First-principles data

bare NiSi(010), in the setting Pnma, whose b is the shortest axis, surface Ni atom (bonded to 5 Si, and to Ta of the adsorbate; level with the adsorbate-free surface's top heavy atom) beside reacted Ta(NMe2)5 (split into C8H24N4Ta (on Ni and Si) and C2H6N (on Ni and Si)), coverage 0.44 per nm² by RPBE ΔSCF on r²SCAN+rVV10 geometries (remark: its lab check passed, but had no case like this; the thin slab distorts; the surface is metastable, as it has a lower form; its calibration, in a metal, may not carry over; other products may be lower) => BE(Ni 2p3/2) relative to the Fermi edge with single-line experimental calibration 853.30 eV